Relaxed structures from a DFT study of MeOH adsorbed on bare amorphous HfO2

They can include metastable forms and reference structures, such as a clean host or a free molecule. Learned potentials proposed many of the starting structures, and made any amorphous part.

A slab (CH10Hf28O60), relaxed in r2SCAN+rVV10 with the first 49 atoms held:
99
Lattice="11.0452 0 0 -0.3012 10.8186 0 0 0 28" pbc="T T F"
H 3.936 6.808 5
O 4.146 7.473 5.655
H 0.503 1.544 6.021
H 2.618 3.776 6.006
O 1.034 0.885 6.479
O 1.971 3.436 6.627
H 6.892 8.544 6.691
O 1.544 9.102 6.869
O 9.528 8.735 7.066
Hf 3.057 7.979 7.209
H 4.377 10.627 7.22
O 2.018 6.307 7.3
O 4.565 9.685 7.311
O 6.901 8.257 7.61
Hf -0.088 9.996 7.559
O 10.165 4.413 7.75
Hf 2.333 1.742 7.914
O 4.261 1.958 7.916
Hf 1.026 4.792 7.981
H 6.879 6.044 7.958
O 9.872 0.572 8.287
O 6.962 5.309 8.578
O 7.571 2.533 8.751
Hf 8.725 8.243 8.782
O 1.72 0.124 8.932
Hf 5.617 9.168 9.042
O 1.548 3.061 9.13
Hf 8.717 4.309 9.109
O 3.958 7.954 9.117
Hf 5.618 2.347 9.356
O 9.403 6.454 9.389
O 10.53 9.066 9.431
O 5.564 0.263 9.567
Hf 8.797 1.012 9.78
O 7.66 9.826 9.836
O 0.983 5.385 9.872
O 5.046 4.194 9.951
O 6.887 7.56 9.973
O 9.74 2.813 10.215
Hf 6.206 5.764 10.69
O 1.466 8.172 10.661
Hf 0.733 10.249 10.7
Hf -0.152 6.857 10.828
Hf 0.517 3.438 10.92
O 7.726 4.499 10.956
O 4.279 2.079 11.061
O 6.846 1.814 11.203
Hf 3.387 7.977 11.179
O 5.192 9.052 11.168
O 9.919 0.153 11.293
O 4.136 6.119 11.346
O 0.957 1.482 11.362
O 2.828 10.204 11.496
Hf 5.117 0.274 11.614
O 10.304 5.039 11.591
Hf 7.387 8.72 11.741
Hf 3.95 3.943 11.754
O 9.414 8.065 11.854
O 2.007 4.125 12.177
O 6.759 6.899 12.413
O 6.659 10.425 12.588
Hf 7.415 3.099 12.662
O 5.716 4.458 12.672
O 0.475 9.871 12.746
O 0.507 6.838 12.875
Hf 10.717 1.013 13.004
O 3.073 8.173 13.237
O 10.941 3.092 13.252
O 8.714 1.635 13.406
O 4.449 0.356 13.483
Hf 10.38 5.11 13.565
O 3.753 3.036 13.718
O 8.388 4.694 13.675
Hf 10.27 8.564 13.796
O 7.95 8.66 13.942
Hf 2.34 10.174 13.88
O 1.504 1.15 14.038
Hf 1.837 3.169 14.225
Hf 7.617 6.539 14.18
O 6.287 2.552 14.251
Hf 2.009 6.818 14.29
Hf 7.646 10.749 14.271
O 9.685 10.437 14.45
O 9.606 6.763 14.621
O 3.563 5.579 14.665
Hf 5.114 4.348 14.763
O 0.949 5.034 14.752
O 1.044 8.485 14.918
Hf 4.935 1.125 15.263
O 6.369 5.762 15.398
O 6.589 0.137 15.647
O 3.123 10.714 15.646
O 2.123 2.869 16.182
O 4.677 2.977 16.31
H 3.697 3.034 16.521
H 1.16 1.121 16.732
C 1.415 2.104 17.141
H 0.502 2.627 17.445
H 2.035 1.954 18.029

A slab (CH10Hf28O60), relaxed in r2SCAN+rVV10 with the first 49 atoms held:
99
Lattice="11.0452 0 0 -0.3012 10.8186 0 0 0 28" pbc="T T F"
H 3.936 6.808 5
O 4.146 7.473 5.655
H 0.503 1.544 6.021
H 2.618 3.776 6.006
O 1.034 0.885 6.479
O 1.971 3.436 6.627
H 6.892 8.544 6.691
O 1.544 9.102 6.869
O 9.528 8.735 7.066
Hf 3.057 7.979 7.209
H 4.377 10.627 7.22
O 2.018 6.307 7.3
O 4.565 9.685 7.311
O 6.901 8.257 7.61
Hf -0.088 9.996 7.559
O 10.165 4.413 7.75
Hf 2.333 1.742 7.914
O 4.261 1.958 7.916
Hf 1.026 4.792 7.981
H 6.879 6.044 7.958
O 9.872 0.572 8.287
O 6.962 5.309 8.578
O 7.571 2.533 8.751
Hf 8.725 8.243 8.782
O 1.72 0.124 8.932
Hf 5.617 9.168 9.042
O 1.548 3.061 9.13
Hf 8.717 4.309 9.109
O 3.958 7.954 9.117
Hf 5.618 2.347 9.356
O 9.403 6.454 9.389
O 10.53 9.066 9.431
O 5.564 0.263 9.567
Hf 8.797 1.012 9.78
O 7.66 9.826 9.836
O 0.983 5.385 9.872
O 5.046 4.194 9.951
O 6.887 7.56 9.973
O 9.74 2.813 10.215
Hf 6.206 5.764 10.69
O 1.466 8.172 10.661
Hf 0.733 10.249 10.7
Hf -0.152 6.857 10.828
Hf 0.517 3.438 10.92
O 7.726 4.499 10.956
O 4.279 2.079 11.061
O 6.846 1.814 11.203
Hf 3.387 7.977 11.179
O 5.192 9.052 11.168
O 9.919 0.153 11.293
O 4.136 6.119 11.346
O 0.957 1.482 11.362
O 2.828 10.204 11.496
Hf 5.117 0.273 11.614
O 10.304 5.039 11.591
Hf 7.387 8.72 11.741
Hf 3.95 3.943 11.754
O 9.414 8.065 11.854
O 2.007 4.125 12.177
O 6.759 6.899 12.413
O 6.659 10.425 12.588
Hf 7.415 3.099 12.662
O 5.716 4.458 12.672
O 0.475 9.871 12.746
O 0.507 6.838 12.875
Hf 10.717 1.013 13.004
O 3.073 8.173 13.237
O 10.941 3.092 13.252
O 8.714 1.635 13.406
O 4.448 0.355 13.484
Hf 10.38 5.11 13.565
O 3.753 3.036 13.718
O 8.388 4.694 13.675
Hf 10.269 8.564 13.796
O 7.95 8.66 13.942
Hf 2.34 10.174 13.881
O 1.504 1.15 14.038
Hf 1.837 3.169 14.225
Hf 7.617 6.539 14.18
O 6.287 2.552 14.251
Hf 2.009 6.818 14.29
Hf 7.646 10.749 14.271
O 9.685 10.437 14.45
O 9.606 6.763 14.621
O 3.563 5.579 14.665
Hf 5.114 4.348 14.763
O 0.949 5.034 14.753
O 1.044 8.485 14.918
Hf 4.935 1.125 15.263
O 6.369 5.762 15.398
O 6.589 0.137 15.648
O 3.123 10.714 15.647
O 2.124 2.868 16.182
O 4.677 2.977 16.31
H 3.697 3.034 16.521
H 1.123 1.138 16.72
C 1.415 2.104 17.141
H 0.525 2.647 17.476
H 2.05 1.917 18.011

A slab (CH10Hf28O60), relaxed in r2SCAN+rVV10 with the first 49 atoms held:
99
Lattice="11.0452 0 0 -0.3012 10.8186 0 0 0 28" pbc="T T F"
H 3.936 6.808 5
O 4.146 7.473 5.655
H 0.503 1.544 6.021
H 2.618 3.776 6.006
O 1.034 0.885 6.479
O 1.971 3.436 6.627
H 6.892 8.544 6.691
O 1.544 9.102 6.869
O 9.528 8.735 7.066
Hf 3.057 7.979 7.209
H 4.377 10.627 7.22
O 2.018 6.307 7.3
O 4.565 9.685 7.311
O 6.901 8.257 7.61
Hf -0.088 9.996 7.559
O 10.165 4.413 7.75
Hf 2.333 1.742 7.914
O 4.261 1.958 7.916
Hf 1.026 4.792 7.981
H 6.879 6.044 7.958
O 9.872 0.572 8.287
O 6.962 5.309 8.578
O 7.571 2.533 8.751
Hf 8.725 8.243 8.782
O 1.72 0.124 8.932
Hf 5.617 9.168 9.042
O 1.548 3.061 9.13
Hf 8.717 4.309 9.109
O 3.958 7.954 9.117
Hf 5.618 2.347 9.356
O 9.403 6.454 9.389
O 10.53 9.066 9.431
O 5.564 0.263 9.567
Hf 8.797 1.012 9.78
O 7.66 9.826 9.836
O 0.983 5.385 9.872
O 5.046 4.194 9.951
O 6.887 7.56 9.973
O 9.74 2.813 10.215
Hf 6.206 5.764 10.69
O 1.466 8.172 10.661
Hf 0.733 10.249 10.7
Hf -0.152 6.857 10.828
Hf 0.517 3.438 10.92
O 7.726 4.499 10.956
O 4.279 2.079 11.061
O 6.846 1.814 11.203
Hf 3.387 7.977 11.179
O 5.192 9.052 11.168
O 9.924 0.157 11.292
O 4.135 6.118 11.347
O 0.961 1.485 11.365
O 2.83 10.205 11.492
Hf 5.114 0.272 11.614
O 10.302 5.038 11.588
Hf 7.386 8.718 11.742
Hf 3.947 3.944 11.754
O 9.413 8.066 11.851
O 2.003 4.132 12.188
O 6.756 6.895 12.415
O 6.661 10.424 12.587
Hf 7.414 3.093 12.664
O 5.712 4.449 12.677
O 0.477 9.872 12.747
O 0.503 6.84 12.872
Hf 10.723 1.012 13.007
O 3.074 8.177 13.234
O 10.938 3.094 13.254
O 8.718 1.633 13.404
O 4.452 0.35 13.487
Hf 10.375 5.11 13.561
O 3.745 3.032 13.715
O 8.384 4.691 13.673
Hf 10.27 8.56 13.794
O 7.949 8.655 13.94
Hf 2.341 10.176 13.889
O 1.513 1.152 14.042
Hf 1.834 3.175 14.221
Hf 7.61 6.532 14.183
O 6.285 2.537 14.252
Hf 2.011 6.817 14.282
Hf 7.654 10.744 14.267
O 9.688 10.433 14.446
O 9.6 6.76 14.62
O 3.568 5.584 14.657
Hf 5.104 4.333 14.765
O 0.94 5.043 14.752
O 1.043 8.478 14.916
Hf 4.954 1.097 15.272
O 6.367 5.743 15.399
O 6.609 0.117 15.658
O 3.136 10.697 15.651
O 2.106 3.034 16.197
O 4.661 2.943 16.302
H 3.674 3.006 16.491
H 0.792 4.284 17.188
C 1.389 3.383 17.361
H 0.726 2.564 17.656
H 2.081 3.577 18.186

A slab (CH10Hf28O60), relaxed in r2SCAN+rVV10 with the first 49 atoms held:
99
Lattice="11.0452 0 0 -0.3012 10.8186 0 0 0 28" pbc="T T F"
H 3.936 6.808 5
O 4.146 7.473 5.655
H 0.503 1.544 6.021
H 2.618 3.776 6.006
O 1.034 0.885 6.479
O 1.971 3.436 6.627
H 6.892 8.544 6.691
O 1.544 9.102 6.869
O 9.528 8.735 7.066
Hf 3.057 7.979 7.209
H 4.377 10.627 7.22
O 2.018 6.307 7.3
O 4.565 9.685 7.311
O 6.901 8.257 7.61
Hf -0.088 9.996 7.559
O 10.165 4.413 7.75
Hf 2.333 1.742 7.914
O 4.261 1.958 7.916
Hf 1.026 4.792 7.981
H 6.879 6.044 7.958
O 9.872 0.572 8.287
O 6.962 5.309 8.578
O 7.571 2.533 8.751
Hf 8.725 8.243 8.782
O 1.72 0.124 8.932
Hf 5.617 9.168 9.042
O 1.548 3.061 9.13
Hf 8.717 4.309 9.109
O 3.958 7.954 9.117
Hf 5.618 2.347 9.356
O 9.403 6.454 9.389
O 10.53 9.066 9.431
O 5.564 0.263 9.567
Hf 8.797 1.012 9.78
O 7.66 9.826 9.836
O 0.983 5.385 9.872
O 5.046 4.194 9.951
O 6.887 7.56 9.973
O 9.74 2.813 10.215
Hf 6.206 5.764 10.69
O 1.466 8.172 10.661
Hf 0.733 10.249 10.7
Hf -0.152 6.857 10.828
Hf 0.517 3.438 10.92
O 7.726 4.499 10.956
O 4.279 2.079 11.061
O 6.846 1.814 11.203
Hf 3.387 7.977 11.179
O 5.192 9.052 11.168
O 9.956 0.197 11.285
O 4.156 6.13 11.336
O 1.004 1.503 11.387
O 2.82 10.183 11.533
Hf 5.129 0.294 11.637
O 10.307 5.051 11.603
Hf 3.981 3.963 11.725
O 9.409 8.083 11.831
Hf 7.377 8.716 11.755
O 2.009 4.171 12.177
O 6.746 6.887 12.415
Hf 7.423 3.091 12.649
O 5.735 4.413 12.65
O 6.661 10.447 12.579
O 0.463 9.931 12.745
O 0.484 6.837 12.94
Hf 10.757 1.046 13.034
O -0.057 3.135 13.204
O 3.043 8.111 13.251
O 8.762 1.664 13.399
O 4.414 0.326 13.507
O 3.771 2.948 13.53
Hf 10.36 5.149 13.592
O 8.375 4.691 13.685
Hf 10.235 8.558 13.793
Hf 2.299 10.148 13.822
O 7.902 8.662 13.936
Hf 1.913 3.334 14.05
O 1.565 1.265 14.138
O 6.288 2.411 14.197
Hf 7.535 6.492 14.198
Hf 7.644 10.781 14.266
Hf 2.043 6.834 14.437
O 9.666 10.448 14.432
O 3.376 5.252 14.549
O 9.532 6.773 14.639
Hf 5.062 4.094 14.781
O 0.886 4.989 14.857
O 0.953 8.566 14.857
Hf 4.913 0.964 15.339
O 6.249 5.648 15.349
O 6.639 0.074 15.709
O 3.17 10.374 15.655
O 4.46 2.754 16.121
H 2.941 8.752 16.148
O 2.978 7.744 16.209
H 5.028 7.791 16.574
H 4.182 6.3 17.033
C 4.117 7.383 17.012
H 3.972 7.773 18.019
